Simulation summary

the ZrAuCu (100) surface in I4mm (3.4-Å-thick slab) was studied in DFT-PBEsol, where its workfunction equals 3.74 eV.
Within DFT-r2SCAN, a Lu dopant on a Ru site (Lu_Ru) in SrRuO3 in I4/mcm (1-in-8 replacement) is found to have a density of states N(E) averaged over approximately E_F ± 0.4 eV of 0.217 states/eV per atom, a degree of spin polarisation around E_F of -81.47 %, a cell spin magnetic moment of 15 μ_B and a largest atomic spin magnetic moment of 1.482 μ_B.
An Ir dopant on a Ru site (Ir_Ru) in Ca6RuO8 in Fm-3m (1-in-4 replacement) was studied in DFT-PBEsol, where its density of states N(E) averaged over approximately E_F ± 0.4 eV equals 0.294 states/eV per atom, its degree of spin polarisation around E_F equals -64.90 %, its cell spin magnetic moment equals 6.997 μ_B and its largest atomic spin magnetic moment equals 1.351 μ_B.
KAgF6 in R-3m was studied in DFT (LDA), where its K_0 equals 40 GPa.
Gd3InO6 in Cmc21 was studied in DD-PBE0, where its theoretical largest energy gap near the Fermi level equals 4.157 eV, its theoretical HOMO-LUMO gap equals 4.157 eV and its largest atomic spin magnetic moment equals 6.929 μ_B.
An atomically thin sheet of Sr2ZnO2I2 in I4/mmm (1 ML) was studied in HISS+SOC, where its E_vac − E_CBM equals 2.77 eV.
Within HISS, the MoCoGe4 (110) surface in Pmc21 (9.5-Å-thick slab) is found to have a workfunction of 4.82 eV.
V2NAs in P63/mmc was studied in DFT-HSE06, where its density of states N(E) averaged over approximately E_F ± 0.4 eV equals 0.594 states/eV per atom.